Computed values

GGA-PBEsol gives PbZnS2 (010) (Cm) (7.5 Å film) (remark: doubtful: the cells may differ in a second way, such as a distortion that only some of them made, so their differences needn't come from the stated change) a valence band maximum below the vacuum level of 5.30 eV.

GGA-PBEsol gives a freestanding sheet of GaTe a valence band maximum below the vacuum level of 5.35 eV.

LAK predicts that β-Ge3N4 (0001) (7.7 Å film) has a valence band maximum below the vacuum level of 6.21 eV.

LAK predicts that a freestanding sheet of ordered InTe0.5Se0.25S0.25 has a valence band maximum below the vacuum level of 5.90 eV.

r²SCAN predicts that the (100) surface of SnGeSi (Imm2) (8.2 Å film, hydrogen-capped) has a valence band maximum below the vacuum level of 4.62 eV.

GGA-PBEsol gives Na4TlCl4Br (11-20) (R-3m) (4.1 Å film) a valence band maximum below the vacuum level of 6.32 eV.

PBE0@PBE gives the (11-20) surface of NaNbO3 (R3c) (8.2 Å film) a valence band maximum below the vacuum level of 8.68 eV.

GGA-PBE predicts that the (11-20) surface of Mg2PBr (R3m) (4.2 Å film) has a valence band maximum below the vacuum level of 5.32 eV.